compound & space group & system & theory & remark & result \\
\hline
orthorhombic perovskite barium titanate & - & - & r²SCAN & doubtful & reciprocal of the direction-averaged inverse hole effective mass 1.255 m0 \\
Pt3Se4Te2 & Cm & at 3 GPa & r2SCAN+D3(BJ) & - & d_max from Pt to its first coordination shell 2.634 Å; volume change -5.241 % \\
1T-hafnium diselenide & - & +3% strain along the [0001] axis, no transverse cell relaxation & HSE06+D3 & - & average electron effective mass 0.46 m0 \\
RhSb₃Se₃S₅ & Cm & - & SevenNet-0 (machine-learned potential) & doubtful: it includes the strain energy of another functional's geometry & ΔHf -0.21 eV/atom \\
YSc2GaN4 & Pmmm & - & PET-OMat-S (machine-learned potential) & without LO-TO splitting & highest Γ-point phonon frequency 597 1/cm \\
gallium niobate & Cmmm & - & PET-OMat-S (machine-learned potential) & - & bulk modulus B0 172 GPa \\
Pb7STe6 & C2/m & +0.5% biaxial strain in the (001) plane & r²SCAN & - & strain energy 0.413 meV atom⁻¹; mean in-plane stress (negative in compression) 0.413 GPa \\
C14H10Ga2Cl4O4 & P-1 & - & r2SCAN+D3(BJ) & - & atomic volume 13.1 Å^3/atom \\
MnCoNbSi₂ & I4̄m2 & - & GGA-PBEsol & not the ground state & shear modulus (VRH average) 77.62 GPa; VRH Young's modulus 207.0 GPa; elastic constant C11 292.0 GPa; elastic constant C12 167.5 GPa; elastic constant C13 169.6 GPa; elastic constant C33 270.8 GPa \\
V2InO6 & C2/m & +2.25% biaxial strain in the (001) plane & GGA-PBEsol & - & atomic volume 11.6 Å^3/atom \\
HfZrV₆Ge₄ & Amm2 & in the HfZrTi₆Ge₄ lattice & optB86b-vdW & - & mean density of states in a window of roughly ±0.4 eV centred on EF 0.708 states/eV per atom \\
HfFe₂ & Fd3̄m & - & WC & - & mean density of states in a window of roughly ±0.2 eV centred on EF 0.858 states/eV per atom; degree of spin polarisation around EF -3.36 %; largest atomic spin magnetic moment 1.703 μB \\
Ti₂Ag₂CoCuAl₂ & P4̄m2 & - & PET-OMat-S (machine-learned potential) & - & elastic constant C44 58.76 GPa; ν_VRH 0.385; longitudinal wave speed cL in a polycrystal 5.037 km/s; shear sound speed (polycrystalline) 2.181 km/s; θD^el 297.9 K \\
FePd₃ & I4/mmm & - & EAM (force field) & - & atomic volume 14.0 Å^3/atom \\
SrCo₃V₄O₁₂ & Im3̄ & in the CaCo₃V₄O₁₂ lattice & GGA-PBEsol & - & net magnetic moment μ 0.39 Bohr magnetons per atom \\
SiTe₃ & P4/mmm & - & HSE & doubtful: it includes the strain energy of another functional's geometry & ΔHf 0.30 eV/atom \\
SrMnIrAs₂ & F222 & uniaxial [001] strain of +1.6% & GGA-PBEsol & - & net magnetic moment μ 0.00 Bohr magnetons per atom \\
C9H5N & P-1 & - & HSE06+D3(BJ) & - & calculated direct band gap 3.888 eV; reciprocal of the direction-averaged inverse hole effective mass 3.085 m0 \\
Gd2CN2O2 & P-3m1 & -0.75% biaxial strain in the (0001) plane & r²SCAN & - & net magnetic moment μ 2.00 Bohr magnetons per atom \\
AlNbF₈ & Amm2 & - & r2SCAN+D3(BJ) & doubtful: two programs disagree under rev-vdW-DF2 & atomic volume 12.9 Å^3/atom \\
Sn₄Ge₂Se₃Te₃ & P2/m & (001) biaxial strain, ε = -0.5% & GGA-PBEsol & - & strain energy 0.362 meV atom⁻¹; mean in-plane stress (negative in compression) -0.395 GPa \\
Pt₄NiCu₅ & C2/m & - & EAM (force field) & - & atomic volume 12.3 Å^3/atom \\
ZrTlAl2 & P4/mmm & - & r²SCAN & - & bulk modulus B0 92 GPa \\
SrAsH & R3m & (0001) biaxial strain, ε = +0.75% & B1WC & - & calculated bandgap energy 1.44 eV \\